| Formula | Case | Method | Remark | Harmonic frequency [cm^-1] |
|---|---|---|---|---|
| p(2×2) asymmetric-dimer phase of bare Si(100) | band of the antisymmetric C-H stretch of CH2 bonded to C and N (the higher in wavenumber of 2 such; one mode per cell) at the reacting site after the step Hf(NEtMe)4 → Hf(NEtMe)3* + NEtMe*, cell area 1.2 nm² | rev-vdW-DF2 | the product may have lower forms | 2929 |